DFT results

formula  space group  system  functional  result
ThRh4B4  No. 137  barium replacing thorium, 1-in-4 replacement  HSEsol  near-Fermi-level density of states (DOS, window half-width ≈ 0.4 eV) 0.323 states/eV per atom
Mg3Pd4Al  I4/mmm  neutral Mg vacancy (14-fold site), 32-atom cell  BEEF-vdW  near-Fermi-level density of states (DOS, window half-width ≈ 0.4 eV) 0.374 states/eV per atom
Pb<sub>6</sub>Se<sub>5</sub>  C2/m, no. 12  -  HSEsol  near-Fermi-level density of states (DOS, window half-width ≈ 0.4 eV) 0.145 states/eV per atom
Ga<sub>4</sub>RhIr<sub>2</sub>  I4/mmm, no. 139  cobalt replacing rhodium (Co<sub>Rh</sub>), 1-in-4 replacement  r2SCAN meta-GGA  near-Fermi-level density of states (DOS, window half-width ≈ 0.4 eV) 0.410 states/eV per atom
Ge<sub>4</sub>Si<sub>5</sub>C<sub>3</sub>  P3m1, no. 156  -  r2SCAN+SOC  near-Fermi-level density of states (DOS, window half-width ≈ 0.4 eV) 0.147 states/eV per atom
NiMnBa<sub>2</sub>As<sub>2</sub>N  P1, no. 1  -  DFT (PBEsol)  near-Fermi-level density of states (DOS, window half-width ≈ 0.4 eV) 0.491 states/eV per atom; spin polarisation of the electronic states near the Fermi level 8.44 %; max. atomic spin moment m<sub>s</sub> 1.353 μ_B
Cu<sub>2</sub>BaP<sub>4</sub>  I4/mmm, no. 139  -  SOGGA  near-Fermi-level density of states (DOS, window half-width ≈ 0.4 eV) 0.355 states/eV per atom
niobium monoboride  Fm-3m, no. 225  -  MS-PBEl  near-Fermi-level density of states (DOS, window half-width ≈ 0.4 eV) 0.216 states/eV per atom